HSE03 gives Sn2SrSe3 (Immm) (+1.2% uniaxial strain along [010]) a calculated minimum direct energy gap of 1.084 eV.
vdW-DF-C09 gives cesium hydride (Pm-3m) (+3% biaxial strain in the (111) plane, other dimensions held) a hole eff. mass (directional harmonic avg.) of 0.458 m_e, a strain energy Es of 5.269 meV/atom and a ⟨σ∥⟩ (tension positive) of 0.994 GPa.
GGA-PBEsol predicts that MgBaAsH (P4/nmm) has a Debye temperature from elastic wave velocities of 284.0 K.
AM05 gives Sn5Ge10Pb (P3m1) (remark: doubtful: it includes the strain energy of another functional's geometry) a formation energy from the elements of 0.10 eV per atom.
GGA-PBEsol predicts that SnCoMnTi (F-43m) has a lowest optical-branch frequency at the BZ center (negative for an imaginary mode) of 226.3 cm-1.
vdW-DF3-opt2 gives PbSrGe2O6 (Fm-3m) (-1.5% uniaxial strain along [111]) an average volume per atom of 11.2 Å3/atom.
PET-MAD-S 1.6 (machine-learned potential) gives SrMg2Au2In2 (R-3m) a polycrystalline shear modulus in the Voigt-Reuss-Hill approximation of 18.35 GPa, a Hill-averaged Young's modulus of 48.90 GPa, a single-crystal elastic constant C11 of 116.0 GPa, a single-crystal elastic constant C12 of 42.90 GPa, a single-crystal elastic constant C13 of 25.00 GPa and a single-crystal elastic constant C33 of 55.63 GPa.
WC predicts that AsTe2 (C2/m) (remark: doubtful: it includes the strain energy of another functional's geometry) has a formation energy from the elements of 0.05 eV per atom.